Calculated properties

crystal  space group  case  functional  remark  result
monoclinic PdSiS3  C2/m, #12  Fe_Pd defect, sublattice concentration 1/6  r2SCAN+rVV10  -  net spin moment of the cell 4 μB; largest spin moment on one atom 3.453 μB
orthorhombic RbKS  Pnma, #62  As_S defect, sublattice concentration 1/8  rev-vdW-DF2  -  net spin moment of the cell 0.999 μB; largest spin moment on one atom 0.321 μB
HfSnO4  I-4m2  neutral Sn vacancy, 30-atom cell  BEEF-vdW  -  net spin moment of the cell 4 μB; largest spin moment on one atom 0.583 μB
orthorhombic KBa2BiO5  Immm, #71  N_O defect (next to 1 Bi), sublattice concentration 1/20  r2SCAN  -  net spin moment of the cell 1 μB; largest spin moment on one atom 0.774 μB
hexagonal Pt2B  P6_3/mmc, #194  Co_Pt defect, sublattice concentration 1/16  HSE06  doubtful  net spin moment of the cell 2.946 μB
chalcopyrite silver aluminum selenide  -  Ti_Al defect, sublattice concentration 1/10  PBEsol  -  net spin moment of the cell 0.986 μB; largest spin moment on one atom 0.776 μB
orthorhombic ordered Sn0.125Si0.875C  Fmm2, #42  In_Si defect (site 1 of 3), sublattice concentration 1/14  HLE16  doubtful: the moment doesn't fit the electron count, so bands are partly filled on this k-mesh  net spin moment of the cell 0.719 μB; largest spin moment on one atom 0.206 μB
trigonal ordered In0.5Ga0.5P  P3m1, #156  V_In[0] defect, supercell of 36 atoms  r2SCAN  doubtful  net spin moment of the cell 0.248 μB; largest spin moment on one atom 0.067 μB